{"formula": "CoNi6Sb", "sg": "P4/mmm, tetragonal", "case": "neutral vacancy on the nickel sublattice (VNi) (next to 4 Co and 8 Ni), supercell size: 32 atoms", "xc": "PBEsol+DMFT", "max. long-lived d moment (PM state) [μB]": 1.512, "largest unscreened (instantaneous) d-shell local moment [μB]": 1.833}
{"formula": "Co5MoSi4", "sg": "P4/mmm", "xc": "PBEsol+DMFT", "max. long-lived d moment (PM state) [μB]": 0.254, "largest unscreened (instantaneous) d-shell local moment [μB]": 1.762, "m*/m_band": 1.448}
{"formula": "VCo3Ga2", "sg": "P4/mmm", "case": "(110) surface, 5.7 Å film", "xc": "PBEsol+DMFT", "max. long-lived d moment (PM state) [μB]": 1.123, "largest unscreened (instantaneous) d-shell local moment [μB]": 1.996, "m*/m_band": 2.727}
{"formula": "Ti2Mn2Ir2GaSi", "sg": "P-4m2, tetragonal", "xc": "PBEsol+DMFT", "max. long-lived d moment (PM state) [μB]": 0.552, "largest unscreened (instantaneous) d-shell local moment [μB]": 1.897}
{"formula": "Ir2CoAl", "sg": "P3m1, trigonal", "case": "(11-20) face, 5.4 Å slab", "xc": "PBEsol+DMFT", "max. long-lived d moment (PM state) [μB]": 0.990, "largest unscreened (instantaneous) d-shell local moment [μB]": 1.641, "m*/m_band": 1.756}
{"formula": "NbCo4Ni", "sg": "F-43m, cubic", "case": "neutral vacancy on the nickel sublattice (VNi), supercell size: 24 atoms", "xc": "PBEsol+DMFT", "max. long-lived d moment (PM state) [μB]": 0.510, "largest unscreened (instantaneous) d-shell local moment [μB]": 1.760}
{"formula": "Mg6TiO8", "sg": "Fm-3m, cubic", "case": "gallium substitutional on magnesium (GaMg), Ga doping level: 16.7%", "xc": "PBEsol+DMFT", "max. long-lived d moment (PM state) [μB]": 0.937, "largest unscreened (instantaneous) d-shell local moment [μB]": 1.351}
{"formula": "MnFe3Al4", "sg": "P4/mmm, tetragonal", "xc": "PBEsol+DMFT", "max. long-lived d moment (PM state) [μB]": 2.441, "largest unscreened (instantaneous) d-shell local moment [μB]": 2.865}
{"formula": "ordered W0.5Mo0.5S0.5Te1.5", "sg": "Pm, monoclinic", "xc": "PBEsol+DMFT", "max. long-lived d moment (PM state) [μB]": 0.000, "largest unscreened (instantaneous) d-shell local moment [μB]": 1.757}
{"formula": "CuInSiTe4", "sg": "I-4, tetragonal", "case": "cobalt substitutional on copper (CoCu), 1 out of 5", "xc": "PBEsol+DMFT", "max. long-lived d moment (PM state) [μB]": 1.910, "largest unscreened (instantaneous) d-shell local moment [μB]": 1.988}
{"formula": "VWMo2Si8", "sg": "Cmm2", "case": "(010) surface, 7.8 Å film", "xc": "PBEsol+DMFT", "max. long-lived d moment (PM state) [μB]": 0.413, "largest unscreened (instantaneous) d-shell local moment [μB]": 1.844, "m*/m_band": 1.180}
{"formula": "cubic perovskite BaNbO3", "case": "tantalum substitutional on niobium (TaNb), 1 out of 7", "xc": "PBEsol+DMFT", "max. long-lived d moment (PM state) [μB]": 0.219, "largest unscreened (instantaneous) d-shell local moment [μB]": 1.506}